Computed values

[ωB97M-V//ωB97X-D3(BJ)] gas-phase dissociation GaMe(OMe)2⁺ (rearranged) → GaMe(OMe) + OCH3⁺ (rearranged) (remark: not checked against measurements): ΔE_diss(0 K) = 2.45 eV
[r2SCAN with HSE06 band edges] tetragonal BaTiO3 (P4mm), C on O's site, on the 2c site with 2 Ti neighbours at a mean 1.99 Å (remark: the perfect host is probably unstable at 0 K; the host's gap is unsure): ε(4+/0) − Ev = 2.37 eV, Ec − ε(4+/0) = 0.94 eV